First-principles data

Formula & Space group & System & Functional & Remark & Result \\
\hline
ordered Cd0.25Zn0.75Se0.5Te0.5 & No. 8 & - & AM05 & doubtful: it includes the strain energy of another functional's geometry & energy of formation -0.5 eV per atom \\
CuPbAsO4 & No. 2 & (001) in-plane biaxial strain of +0.75% & DFT-PBEsol & - & lowest optical phonon at the zone centre (negative if imaginary) 47.71 cm⁻¹; long-wavelength refractive index (mean over directions) 2.190 \\
Nb6InBi & Pm-3 & - & rev-vdW-DF2 & - & density of states within about 0.4 eV of the Fermi level 1.166 states/eV per atom; highest zone-centre vibration of the computed cell 194.9 cm⁻¹ \\
PSe2 & No. 5 & - & HSE06+D3(BJ) & - & lowest optical phonon at the zone centre (negative if imaginary) 32.83 cm⁻¹ \\
Gd3AlC & Pm-3m & -1.2% biaxial strain in the (001) plane & DFT-PBEsol & without LO-TO splitting & top optical phonon 291 cm⁻¹ \\
TiNi2Cu & No. 119 & - & DFT-r2SCAN & - & density 8.084 g/cm³; mean distance to the nearest neighbour 2.487 Å; lattice constant a 3.517 Å; lattice constant c 7.601 Å; mean distance from the Ti site to its 12 nearest neighbours 2.555 Å \\
niobium gallium carbide MAX phase & - & (11-20) in-plane biaxial strain of -1.2% & DFT-r2SCAN & - & lowest optical phonon at the zone centre (negative if imaginary) 86.56 cm⁻¹ \\
Sc2ZrN3 & No. 164 & - & DFT-r2SCAN & doubtful: two programs disagree under PBEsol & Drude plasma energy (along c) 3.544 eV \\